Simulation summary

Q: What does PBE+D3(BJ) give for a sheet of GeP [C2/m] (2 layers)?
A: The IP is 4.91 eV.

Task: estimate the DFT (r2SCAN) result for a Cd_In center in InGa₂AlAs₄ (indium gallium aluminum arsenide) [P-4m2] (1/4 substitution).
Answer: cell parameter a 4.056 angstrom, unit cell dimension c 11.71 angstrom, average of the 4 shortest interatomic distances from the doping site 2.614 angstrom and per-atom volume change ΔV/V_0 -0.216 %

Q: What does DFT (PBEsol) give for the Pt-Ni-Al compound PtNiAl₃ [P3m1]?
A: The C33 is 309.1 GPa, the C44 is 87.99 GPa, the ν_H is 0.266, the polycrystalline longitudinal sound velocity is 5.907 km s⁻¹, the transverse wave speed c_T in a polycrystalline solid is 3.333 km s⁻¹ and the θ_D from elastic constants is 450.2 K.

Q: What does revPBE give for the (010) face of TiSi (titanium silicide) [Cmmm] (12.5 Å thick film)?
A: The N(E) within ~0.2 eV of E_F is 0.679 states/eV per atom.